Calculated properties

At the SevenNet-0 (machine-learned potential) level, Ba2AlBiO6 (Fm-3m) (remark: without LO-TO splitting) shows a highest zone-center phonon frequency of 565 cm-1. According to PET-OMat-S (machine-learned potential), Pb2GeZnTe4 (Cmmm) (remark: without LO-TO splitting) has a highest zone-center phonon frequency of 150 cm-1. At the PET-OMat-S+D3(BJ) (machine-learned potential) level, Ca2PbI6 (P-31m) (remark: without LO-TO splitting) shows a highest zone-center phonon frequency of 189 cm-1. At the SevenNet-l3i5 (machine-learned potential) level, CoFeAl (I4mm) (remark: doubtful: it relaxed to a cell whose proportions differ from the given one's by over 8%; without LO-TO splitting) shows a highest zone-center phonon frequency of 310 cm-1. At the PBEsol level, SrZrTeO6 (P312) (remark: without LO-TO splitting) shows a highest zone-center phonon frequency of 668 cm-1. At the EAM (force field) level, TiWNi2Al4 (Pmm2) (remark: doubtful: it relaxed to a cell whose proportions differ from the given one's by over 8%; without LO-TO splitting) shows a highest zone-center phonon frequency of 283 cm-1. According to PBEsol, CuAg4Zn4 (I4/mmm) (remark: without LO-TO splitting) has a highest zone-center phonon frequency of 186 cm-1. According to SevenNet-l3i5+D3(BJ) (machine-learned potential), C4F6 (R-3m) (remark: without LO-TO splitting) has a highest zone-center phonon frequency of 2064 cm-1. At the PET-OMat-S+D3(BJ) (machine-learned potential) level, LiNbRhTl (F-43m) (remark: without LO-TO splitting) shows a highest zone-center phonon frequency of 394 cm-1. According to PBEsol, HfZr4In (Cmmm) (remark: without LO-TO splitting) has a highest zone-center phonon frequency of 187 cm-1. At the SevenNet-l3i5 (machine-learned potential) level, Lu2NO (R-3m) (remark: without LO-TO splitting) shows a highest zone-center phonon frequency of 426 cm-1. According to SevenNet-0 (machine-learned potential), AuCuHgSnTe4 (I-4) (remark: without LO-TO splitting) has a highest zone-center phonon frequency of 154 cm-1. According to PET-OMat-S (machine-learned potential), Nb6WFe (Amm2) (remark: without LO-TO splitting) has a highest zone-center phonon frequency of 244 cm-1. According to SevenNet-l3i5 (machine-learned potential), LaRuRhPt3 (Imma) (remark: without LO-TO splitting) has a highest zone-center phonon frequency of 249 cm-1. At the r2SCAN+D3(BJ) level, NaLiNb2S4 (P-3m1) (remark: without LO-TO splitting) shows a highest zone-center phonon frequency of 443 cm-1. According to r²SCAN, Lu4SnSiS2 (I-4m2) (remark: without LO-TO splitting) has a highest zone-center phonon frequency of 304 cm-1. According to PET-MAD-S 1.6 (machine-learned potential), NaBiW2Se8 (C2/m) (remark: without LO-TO splitting) has a highest zone-center phonon frequency of 297 cm-1. At the r²SCAN level, CsNa2Bi (R-3m) (remark: without LO-TO splitting) shows a highest zone-center phonon frequency of 172 cm-1. According to SevenNet-0 (machine-learned potential), TiVO4 (Pmc21) (remark: without LO-TO splitting) has a highest zone-center phonon frequency of 916 cm-1. At the PET-OMAD-S (machine-learned potential) level, CdGa4P4S (R3m) (remark: without LO-TO splitting) shows a highest zone-center phonon frequency of 368 cm-1. At the PET-OMat-S (machine-learned potential) level, YZn2Ga6 (P6/mmm) (remark: without LO-TO splitting) shows a highest zone-center phonon frequency of 219 cm-1. According to PET-MAD-S 1.6 (machine-learned potential), CdZnSSe (R3m) (constrained to the MgZnSSe lattice) (remark: without LO-TO splitting) has a highest zone-center phonon frequency of 323 cm-1. At the HSE06 level, BaZrN2 (R-3m) (remark: without LO-TO splitting) shows a highest zone-center phonon frequency of 592 cm-1. At the PBEsol level, Ti3Co5 (P4/mmm) (remark: without LO-TO splitting) shows a highest zone-center phonon frequency of 301 cm-1. At the MACE-MPA-0 (machine-learned potential) level, PtAgCuAl5 (P3m1) (remark: without LO-TO splitting) shows a highest zone-center phonon frequency of 298 cm-1. At the PET-OMAD-S (machine-learned potential) level, Sr2Ir (C2/m) (remark: without LO-TO splitting) shows a highest zone-center phonon frequency of 158 cm-1. According to rigid-ion Morse (force field), ordered Ca0.2Sr0.8O (C2/m) (remark: without LO-TO splitting) has a highest zone-center phonon frequency of 472 cm-1. At the HSE06 level, NiAl2B2 (P4/mbm) (remark: without LO-TO splitting) shows a highest zone-center phonon frequency of 817 cm-1. According to PBEsol, Ti8PdAuZn2 (I4/mmm) (remark: without LO-TO splitting) has a highest zone-center phonon frequency of 294 cm-1. According to SevenNet-0 (machine-learned potential), Co7Au (Fm-3m) (remark: without LO-TO splitting) has a highest zone-center phonon frequency of 226 cm-1. According to SevenNet-0+D3(BJ) (machine-learned potential), Bi2InGaC2O2 (P3m1) (remark: without LO-TO splitting) has a highest zone-center phonon frequency of 506 cm-1. According to MACE-MPA-0 (machine-learned potential), SrGa2 (P6/mmm) (+3% uniaxial strain parallel to [1-100]) (remark: without LO-TO splitting) has a highest zone-center phonon frequency of 179 cm-1.